First-principles data

Crystal  Symmetry  System  Theory  Remark  Nearest-neighbor Sr-N distance (charge state +3) [Å]  Magnitude of the Sr displacement from its lattice site for defect charge +3 [Å]  Nearest-neighbor Sr-N distance (charge state +1) [Å]  Magnitude of the Sr displacement from its lattice site for defect charge +1 [Å]  Nearest-neighbor Sr-N distance (charge state 0) [Å]  Magnitude of the Sr displacement from its lattice site for defect charge 0 [Å]
ordered Sc0.125Al0.875N  Cm  strontium substitutional on aluminum (SrAl), ordered-alloy cell, site 2a, N coordination number 4, mean interatomic distance to these N atoms 1.91 Å  hybrid DFT (HSE06)  this charge state isn't settled  2.20  0.78  2.28  0.17  2.29  0.15